formula, symmetry, case, functional, remark, result
Zn₂CdS₃, No. 36, -, r2SCAN meta-GGA, -, atomic volume 21.3 Å³/atom
AgCd₂GaSe₄(100) surface, No. 121, 9.0 Å film, DFT-LDA, doubtful: it includes the strain energy of another functional's geometry, E_surf 0.75 J/m²
Y₂ScTi₃Pt₃, No. 38, -, r2SCAN meta-GGA, -, calculated density 8.802 g/cm^3; mean NN distance 2.651 angstrom; unit cell dimension a 4.563 angstrom; unit cell dimension b 11.47 angstrom; cell parameter along the c axis 6.859 angstrom; mean separation ⟨d⟩ between scandium and its 15 closest neighbors 3.227 angstrom
La14InAl, P4/mmm, "neutral Al interstitial, 32-atom cell, from the pure elements", r2SCAN meta-GGA, -, E_form -0.57 eV
TaNi3, Pm-3n, "neutral Ni vacancy, 32-atom cell, Ni-rich", HSE06 hybrid DFT, doubtful: it includes the strain energy of another functional's geometry, E_form 1.43 eV
Pt₂NiAg(112̄0) surface, No. 166, 4.1 Å film, HSE06 hybrid DFT, doubtful: it includes the strain energy of another functional's geometry, E_surf 1.70 J/m²
SrNa2SeS, C2/m, -, BEEF-vdW, -, formation enthalpy -1.54 eV atom⁻¹
Rh₃S₈, No. 148, -, LAK, -, N(E) within ~0.4 eV of EF 0.349 states/eV per atom
Ta₂Mo, No. 164, "W_Ta center (next to 6 Mo and 2 Ta), 1 in 24", HSE12, -, N(E) within ~0.4 eV of EF 0.701 states/eV per atom
CaZn₁₁, No. 141, "Ag_Zn center (site 1 of 3), 1 in 22", HSE06 hybrid DFT, -, substitutional energy -0.24 eV
Si₂PN, No. 10, -, PET-MAD-S 1.6 (machine-learned potential), -, atomic volume 16.4 Å³/atom
Mg2HfTi3O10, Cm, "neutral Ti vacancy (site 3 of 3), 48-atom cell", HSE06 hybrid DFT, -, average nearest-neighbor outward relaxation at the defect site 0.330 angstrom; largest displacement magnitude among host-lattice atoms 1.072 angstrom
CsPdCl₃(110) surface, No. 72, 8.3 Å film, r²SCAN+rVV10, doubtful: it includes the strain energy of another functional's geometry, E_surf 0.23 J/m²
K₂AuSb, No. 63, "Kᵢ⁰ center, 32-atom cell", DFT (PBEsol), doubtful, total magnetic moment per cell 0.246 μ_B; maximum site-projected spin moment 0.020 μ_B
CsSnBi(101̄0) surface, No. 186, 4.0 Å film, DFT (PBEsol), -, E_surf 0.32 J/m²
SrBi₂S₄, No. 166, "Pb_Bi center, 1 in 8", DFT (PBEsol), -, calculated widest gap in the density of states around EF 0.906 eV; calculated energy gap between occupied and unoccupied states 0.000 eV
ordered InBiS₀.₅Se₀.₅Te₂, No. 8, -, r²SCAN+D3(BJ), -, average electron effective mass 0.20 mₑ
Ba₂Au₄Sn₃Sb, No. 21, -, GAM, -, N(E) within ~0.4 eV of EF 0.467 states/eV per atom
Ni₆Cu₅Al, No. 71, -, DFT (PBEsol), -, N(E) within ~0.4 eV of EF 1.120 states/eV per atom; G_VRH 74.82 GPa; Young's modulus (Voigt–Reuss–Hill average) 199.1 GPa; Poisson's ratio (Hill) 0.331; polycrystalline P-wave velocity 5.783 km/s; S-wave velocity of the polycrystalline material 2.909 km/s
Rh4Co, R-3m, "(11-20) surface, 4.0 Å film", DFT (PBEsol), -, E_vac − EF 4.51 eV
Y₄SiSeS₂, No. 10, "V_S⁰ center (site 2 of 2), 32-atom cell", r²SCAN-L, -, N(E) within ~0.4 eV of EF 0.358 states/eV per atom
LaY₂Sc₂(100) surface, No. 127, 9.1 Å film, DFT (PBEsol), -, E_surf 1.00 J/m²
PdGeSe₄, No. 2, "Ga_Ge center, 1 in 6", r²SCAN+D3(BJ), -, N(E) within ~0.4 eV of EF 0.341 states/eV per atom
In2Sb2Se3Te3, P1, -, rVV10, -, atomic volume 30.3 Å³/atom
CoPt₂Ni₃(010) surface, No. 8, 6.6 Å film, MACE-MPA-0 (machine-learned potential), -, E_surf 2.14 J/m²
Pb₃O₄, No. 55, "Mg_Pb center (site 1 of 2), 1 in 12", LAK, doubtful: it includes the strain energy of another functional's geometry, substitutional energy -0.61 eV
SrCa₅Se₆, No. 189, -, MACE-MPA-0 (machine-learned potential), -, S-wave velocity of the polycrystalline material 2.739 km/s; θD^el 299.1 K
LaPtGe₃(100) surface, No. 107, 6.7 Å film, HISS, -, E_vac − EF 4.11 eV
BaNiCu₂(112̄0) surface, No. 166, 4.2 Å film, r²SCAN+rVV10, -, E_vac − EF 3.42 eV
RuNi₅(010) surface, No. 59, 3.7 Å film, r2SCAN meta-GGA, -, E_surf 2.36 J/m²
Li2AgInCl6, R3, "Hg substituting for In, 1 in 4", r2SCAN meta-GGA, -, unit cell dimension a 6.498 angstrom; cell parameter along the c axis 17.91 angstrom; mean dopant-site bond length (CN = 6) 2.672 angstrom; volume change per atom 0.228 %
Ba2TiRuO6, I4/mmm, "neutral O interstitial, 30-atom cell, from the pure elements", SCAN+rVV10, doubtful: it includes the strain energy of another functional's geometry, E_form 2.04 eV